First-principles data

Calculations on Cs₂PbCl₂IBr in No. 42 with HSE06 yield a formation energy referenced to the I4/mmm phases of Cs₂PbCl₂Br₂ and Cs₂PbCl₂I₂ of 1.686 meV/atom.